{"compound": "brookite TiO2", "space_group": "Pbca", "experiment": "TiO2 (anatase, I41/amd): hole mass 0.8 m_e (298 K)", "method": "PBE+U", "orientationally averaged effective hole mass (harmonic average) [m₀]": 1.538}
{"compound": "cuprite (dicopper oxide)", "system": "under biaxial strain of +2% in the (111) plane", "method": "r2SCAN", "remark": "doubtful: it includes the strain energy of another functional's geometry", "strain-induced change in total energy [meV per atom]": 3.328}